Calculated properties

formula; symmetry; system; method; phonon thermal conductivity [W m-1 K-1]; lattice thermal conductivity κ_pure of isotopically pure material [W m-1 K-1]; lattice thermal conductivity at a crystallite size of 100 nm [W m-1 K-1]; lattice contribution to the thermal diffusivity [mm²/s]; volumetric heat capacity at constant volume [MJ/(m³ K)]; heat-capacity-weighted anharmonic linewidth (% of frequency)
Cu2MnHfS4; I-42m; at 300 K; r2SCAN; 3.2; 3.2; 1.9; 1.7; 1.87; 2.3
CuO4V; Imma, orthorhombic; at T = 300 K; r2SCAN+rVV10; 8.5; 8.5; 7.0; 3.0; 2.82; 3.3